First-principles data

Formula, Space group, Functional, Result
Li₂CaO₂, "P-3m1, trigonal", r2SCAN, computed E_g^dir 5.77 eV
MgPd₂Pb, "Fm-3m, cubic", r2SCAN, volumetric mass density 10.39 g/cm^3; energy relative to the most stable decomposition products 38 meV per atom; cohesive energy per atom 3.65 eV per atom; DOS(E_F) 0.40 per eV per atom